First-principles data

The (010) surface of Ca5LaN4 in C2/m (7.2 Å film) was studied in vdW-DF3-opt1 (remark: doubtful: it includes the strain energy of another functional's geometry), where its surface energy γ equals 0.97 J/m2. A (100) slab of Hf3CSb in Cmcm (slab thickness = 5.2 Å) was studied in MACE-MPA-0 (machine-learned potential), where its surface energy γ equals 1.95 J/m2. Within HSE06, the (010) surface of ZrTi5C6 in C2/m (4.6 Å film) (remark: doubtful: it includes the strain energy of another functional's geometry) is found to have a surface energy γ of 4.16 J/m2. A (100) slab of AuTlI6 in C2/m (slab thickness = 14.4 Å) was studied in PET-MAD-S 1.6 (machine-learned potential), where its surface energy γ equals 0.14 J/m2. A (100) slab of In3Ca2 in Fdd2 (slab thickness = 8.1 Å) was studied in r2SCAN, where its surface energy γ equals 0.71 J/m2. Within PBEsol+SOC, a (101) slab of AlMn in P4/mmm (slab thickness = 6.4 Å) is found to have a surface energy γ of 2.02 J/m2. The (11-20) surface of AlBAs2 in R3m (7.3 Å film) was studied in HISS (remark: doubtful: it includes the strain energy of another functional's geometry), where its surface energy γ equals 0.70 J/m2. Within PBEsol, the (010) surface of Ag2SiTe3 in Cc (6.6 Å film) is found to have a surface energy γ of 0.27 J/m2. Within HSE06, a (11-20) slab of AgPtRu2 in R3m (slab thickness = 5.4 Å) (remark: doubtful: it includes the strain energy of another functional's geometry) is found to have a surface energy γ of 2.20 J/m2. A (110) slab of Ba3O in Cmme (slab thickness = 12.0 Å) was studied in r2SCAN, where its surface energy γ equals 0.34 J/m2. A (110) slab of Cu2Au8Mn in C2/m (slab thickness = 7.7 Å) was studied in PBEsol, where its surface energy γ equals 1.43 J/m2. Within PBEsol, a (100) slab of Ba2As in I4/mmm (slab thickness = 7.4 Å) is found to have a surface energy γ of 0.46 J/m2.